Computed values

DFT-PBEsol run on α-cristobalite SiO2(101) surface with 4.9 single silanol groups per nm², band of the symmetric C-H stretch of CH3 bonded to Si (3 modes per cell) at the reacting site before the step O-SiMe3* + AlCl3 → O-AlCl2* + SiMe3Cl (earlier: SiMe3(NMe2) binds at O-H and loses NMe2 as HNMe2), supercell cross-section 1.6 nm² (remark: not checked against measurements) finished: surface-normal component of the infrared intensity per cell = 1.6 km/mol